Calculated properties

Task: estimate the r2SCAN result for triclinic Ga3Al2 in No. 2.
Answer: interband ε2 at 3 eV 5.1 and interband ε2 at 5 eV 0.99